At the HISS level, a vacancy on the Si site near the SiO2-on-4H-SiC(1-100) interface (1.0 Å into the 4H-SiC from interface 1, at a site bonded to 3 C + 1 O) (remark: one site in one model; shallow levels aren't counted; the defect moves or rebonds away from this site; includes a wider rearrangement of the stack) shows a stable charge with the Fermi level at the VBM of 4H-SiC of 3 e and a stable charge with the Fermi level at the CBM of 4H-SiC of -1 e.